Calculated properties

r2SCAN+rVV10 gives the reaction Ru(C6H6)(chd) → C12H13Ru* + H* (by C-H scission; Ru(C6H6)(chd) = (benzene)(1,3-cyclohexadiene)ruthenium) on bare W(110) (1.13 nm² cell) (remark: not checked against measurements) an adsorbed-product state energy with respect to the isolated reactants (with annealing of the surface) of -5.88 eV.

r2SCAN + one-dimensional multiphonon theory with HSE06 coupling gives the Mo interstitial (Mo<sub>i</sub>) in monoclinic HfO<sub>2</sub> (spin-polarized, total moment 0 μB at charge state 0 and 1 μB at charge state -1, not the lowest-energy structure but a metastable one at charge state 0) (remark: a lower electronic state was found; such values missed their lab check badly, and real capture can be far faster) a direct multiphonon electron capture cross-section at 300 K, charge state 0 of 1.3e-16 cm².

r2SCAN+rVV10 predicts that wurtzite GaN with Mg on 6.25% of the cation sites and compensating vacancies on 2.08% of the N sites (zero external stress, random alloy modelled by one Ga<sub>45</sub>Mg<sub>3</sub>N<sub>47</sub> SQS) has a mean net Bader charge of Ga of 1.65 e, a mean net Bader charge of Mg of 1.69 e and a mean net Bader charge of N of -1.69 e.

r2SCAN+rVV10 gives MeSO3H adsorbed on amorphous SiO2 with 4.1 Si-CH3 per nm² (coverage 0.69 per nm², intact) (remark: not checked against measurements; one small patch, and a learned potential made the glass) an adsorption energy E<sub>ads</sub> (negative = exothermic) of -0.77 eV.

r2SCAN meta-GGA gives B2 LuAu [Pm-3m] (r2SCAN structure) a Fermi velocity averaged over the Fermi surface of 8.70 ×10⁵ m/s.

LAK on r2SCAN geometries predicts that an O atom (bonded to 3 Ga; 2.46 Å from the defect) at interstitial H (charge -1; as H on metal; nearest metals Ga at 1.5 Å, Ga at 2.3 Å, Ga at 3.0 Å, Ga at 3.4 Å and Ga at 3.5 Å) in amorphous Ga2O3 (remark: such values missed their lab check; a learned potential made the glass; usually not the lowest form at this charge; includes a lasting rearrangement of the glass) has a C_Q(¹⁷O) of 4.53 MHz.

r2SCAN meta-GGA predicts that interstitial O at the metastable form of the coincidence interface of Si-terminated NiSi2(111) with N-terminated TiN(111) (interfacial solute density of one atom per 0.88 nm², 7:12 surface cells in coincidence at 10.9°, TiN side strained by -2.8% and -2.8%) (remark: this method missed its lab check; an idealized interface, with no sites tried inside the TiN; the clean interface may be only metastable; a lower, rearranged form isn't counted; the fracture surfaces are metastable; a lower, rearranged form on a fracture surface isn't counted; the conductor would break within itself first) has a Rice-Wang change in cleavage work per impurity atom (negative when embrittling), impurity left on the NiSi<sub>2</sub> side of the cleaved interface of -0.38 eV and a segregation-induced change in W<sub>sep</sub> per unit area (solute staying on the NiSi<sub>2</sub> fracture surface) of -0.07 J/m^2.

HSE06 on r2SCAN+rVV10 geometries predicts that wurtzite GaN with Gd on 25% of the cation sites (stress-free, one quasi-random Ga36Gd12N48 cell, uniform polarization reversal through the layered hexagonal structure) (remark: not checked against measurements) has a ferroelectric switching energy barrier of 338.1 meV per formula unit.

RPBE-D3//r2SCAN+rVV10 gives SiCl4 adsorbed on bare Ge(111), with adatoms and rest atoms (2×2) (coverage 0.60 per nm², reacted: split into SiCl3 (on Ge) and Cl (on Ge), 1 Si-Cl bond opened) (remark: the same calculation in r2SCAN+rVV10 missed its lab check; other products may be lower) a reactive adsorption energy from the gas (negative if exothermic) of -1.31 eV.

transition-state theory with Eckart tunneling on ωB97M-V//ωB97X-D3(BJ) gives the gas-phase reaction of RhCl(PF₃) with NH₃ giving the oxidative-addition product RhH(NH₂)Cl(PF₃) (remark: this method missed its lab check on rates; needs a change of spin, so may be far slower; may be far slower at low pressure) a log10 of the fraction of collisions leading to reaction at 100 °C (singlet path, high-pressure limit) of -7.5, a log10 of the fraction of collisions leading to reaction at 200 °C (singlet path, high-pressure limit) of -7.0, a log10 of the fraction of collisions leading to reaction at 300 °C (singlet path, high-pressure limit) of -6.5 and a log10 of the fraction of collisions leading to reaction at 400 °C (singlet path, high-pressure limit) of -6.2.

PBEsol on rescaled RPBE geometries predicts that the N interstitial (N<sub>i</sub>) in Fe [Im-3m] (ferromagnetic, p(N<sub>2</sub>) = 1 bar, assuming no compound formation) (remark: the same calculation in RPBE missed its lab check on heats of solution) has a log₁₀ solubility of N (N/host atomic ratio) at 100 °C of -3.7, a log₁₀ solubility of N (N/host atomic ratio) at 400 °C of -3.8 and a log₁₀ solubility of N (N/host atomic ratio) at 800 °C of -3.7.

DD-r2SCAN gives Cu on the Ge site (CuGe) in tetragonal GeO<sub>2</sub> (most stable geometry for each charge state) (remark: the supercell may bias an open shell's anisotropy; not checked against measurements) a min eig(P<sub>ij</sub>), elastic dipole tensor, q = -2, E<sub>F</sub> − E<sub>VBM</sub> = 0 (positive for expansion) of 6.3 eV, an intermediate principal value of the force dipole tensor (elastic dipole, positive for dilation of the crystal) in the -2 charge state, E<sub>F</sub> at the valence band top of 13.5 eV and a largest principal elastic dipole component, q = -2, Fermi level referenced to and set at the VBM (positive sign for lattice dilation) of 18.4 eV.

RPBE//r2SCAN+rVV10 gives the reaction In(HCOO)3* → In vacancy + In(HCOO)3(g) at a top In atom (originally bonded to 6 F) on (01-12) surface of InF<sub>3</sub> (1.17 nm² supercell) (remark: not checked against measurements; a state may be metastable) a desorption energy (E<sub>des</sub>) of the etch product of 1.79 eV.

r2SCAN ΔSCF on r2SCAN+rVV10 geometries gives a Si atom (bonded to 2 N and 2 C) of intact adsorbed SiMe2(NMe2)2 on a-InGaZnO<sub>4</sub> functionalized with OH at 6.9 groups/nm² (0.86 nm⁻² coverage) (remark: not checked against measurements; one small patch, and a learned potential made the glass; the surface is metastable, as it has a lower form; a bond of the surface opens) a Si 2p3/2 core-level shift relative to Si bonded to 2 N and 2 C in gas-phase SiMe2(NMe2)2 of 0.14 eV, an initial-state part of the Si 2p3/2 shift (relative to Si bonded to 2 N and 2 C in gaseous SiMe2(NMe2)2) of 1.05 eV and a final-state (screening) part of the Si 2p3/2 shift (relative to Si bonded to 2 N and 2 C in gaseous SiMe2(NMe2)2) of -0.91 eV.

optB86b-vdW gives monolayer WSSe (S-W-Se from bottom to top) on monolayer WSe<sub>2</sub> with AbA CbC stacking (atomic planes listed from the bottom, A/B/C for anions, layers strained to share one in-plane unit cell) (remark: not checked against measurements) a valence band maximum with respect to the top-surface vacuum level of -4.597 eV and an E<sub>CBM</sub> − E<sub>vac</sub> (top side) of -3.629 eV.

DD-r2SCAN gives substitutional Se (SeSi) in Si (total spin moment of 0 μB in the +2 charge state and 1 μB in the +1 charge state) a generalized coordinate change ΔQ, charge states +2/+1 of 0.42 amu^½ Å and a largest shift in atomic position between the relaxed +2 and +1 charge states of 0.02 Å.

optB88-vdW//rev-vdW-DF2 predicts that layer of H adatoms on the (10-15) surface of Ru (supercell area of 1.35 nm²) has an average formation energy per adsorbate with respect to H<sub>2</sub> gas, 0.7 adsorbates/nm² of -0.56 eV, an average formation energy per adsorbate with respect to H<sub>2</sub> gas, 3.0 adsorbates/nm² of -0.60 eV, an average formation energy per adsorbate with respect to H<sub>2</sub> gas, 5.9 adsorbates/nm² of -0.57 eV, an average formation energy per adsorbate with respect to H<sub>2</sub> gas, 8.9 adsorbates/nm² of -0.52 eV, an average formation energy per adsorbate with respect to H<sub>2</sub> gas, 11.8 adsorbates/nm² of -0.49 eV and an average formation energy per adsorbate with respect to H<sub>2</sub> gas, 14.8 adsorbates/nm² of -0.47 eV.

rev-vdW-DF2//r2SCAN+rVV10 gives the reaction [C5H7O2]* + Mo(MeCp)(CO)2(NO) → [C5H7O2]Mo(MeCp)(CO)(NO)* + CO (Mo(MeCp)(CO)2(NO) = dicarbonyl(methylcyclopentadienyl)(nitrosyl)molybdenum) at a full inhibitor layer of acetylacetone (enol) (bound by Hacac → C5H7O2* + ½ H2; 3.4 per nm²) on TiN (100), bare (surface cell area 1.78 nm²) (remark: not checked against measurements; from a constrained structure, not a true saddle) a TS energy relative to separated reactants of 3.68 eV.

PBEsol + Boltzmann transport with a constant mean free path predicts that Ta<sub>5</sub>Sb<sub>4</sub> [I4/m] (r2SCAN lattice parameters and atomic positions) (remark: not checked against measurements) has a transverse orbital magnetoresistance Δρ/ρ at Bλ = 100 T nm (averaged over three axes) of 2.9 %, a transverse orbital magnetoresistance Δρ/ρ at Bλ = 1000 T nm (averaged over three axes) of 82 %, a longitudinal orbital MR ratio [ρ(B) − ρ(0)]/ρ(0) at Bℓ = 100 T nm, three-axis mean of 2.3 % and a longitudinal orbital MR ratio [ρ(B) − ρ(0)]/ρ(0) at Bℓ = 1000 T nm, three-axis mean of 54 %.

r2SCAN meta-GGA gives an O atom (bonded to 1 In and 3 Zn; 2.55 Å from the defect) at an O vacancy holding two H (charge +2; as one H on metal and a hydroxyl; the missing O was bonded to 2 In and 2 Zn; nearest metals Zn at 1.9 Å, In at 2.0 Å, In at 2.3 Å, Zn at 3.0 Å and Zn at 3.5 Å) in a-InZnO (In:Zn = 1:2) (remark: not checked against measurements; a learned potential made the glass; without the cell's charged background, about 0.2 eV higher per unit of positive charge; with the core hole its sign may differ) an initial-state O 1s core-level binding energy shift relative to the O average in the defect-free film of 0.09 eV and an initial-state O 1s core-level shift (CLS) from the same atom's binding energy in the pristine structure of 0.27 eV.

LAK on r2SCAN geometries gives an O atom (bonded to 1 In, 1 Ga and 1 Zn; 3.04 Å from the defect) at interstitial H (charge +1; as a hydroxyl; nearest metals In at 2.5 Å, In at 2.6 Å, In at 2.7 Å, In at 2.7 Å and In at 3.0 Å) in amorphous indium gallium zinc oxide with an atomic ratio of In:Ga:Zn = 5:1:3 (remark: such values missed their lab check; a learned potential made the glass; the sign means little, as η is near 1) a C_Q(¹⁷O) of 3.18 MHz.

ωB97M-V with measured sublimation enthalpies gives the reaction Rh(C2H4)2(acac)(g) + 3 NH3(g) → Rh(s) + 2 C2H4(g) + 3 HCN(g) + 2 CO(g) + 13/2 H2(g) (acac: acetylacetonate) (remark: this method missed its lab check) a ΔH<sub>r</sub> at 298 K of 7.15 eV.

optB88-vdW//r2SCAN+rVV10 predicts that the reaction Ru(tmm)(CO)3 → RuC7H6O3(NH2)* (in which the surface's Si-N bond parts, with what it took from the surface in brackets; Ru(tmm)(CO)3 = tricarbonyl(trimethylenemethane)ruthenium) on a-Si<sub>3</sub>N<sub>4</sub> with 4.3 NH<sub>2</sub>/nm² and 4.3 NH/nm² (surface cell area 1.16 nm²) (remark: not checked against measurements; its edge-sharing tetrahedra may be unusually reactive; one patch of a glass that a learned potential made; the slab has a lower form) has a ΔE, separated reactants → adsorbed products of -0.61 eV.

DD-PBE0 on HSE06 geometries gives N on O's site in cubic Y2O3 [Ia-3] (charge +3, spin 1, about C1 symmetry, nucleus: Y with 5 O at 2.15 to 2.30 Å and 1 N at 2.72 Å, 2.72 Å from the atom with the most spin) (remark: this charge is never the stable one; the isotropic part lacks core polarization) an isotropic part of the ⁸⁹Y hyperfine tensor of -1.63 MHz and an axial component b of the ⁸⁹Y hyperfine tensor (where A∥ = a + 2b) of -0.97 MHz.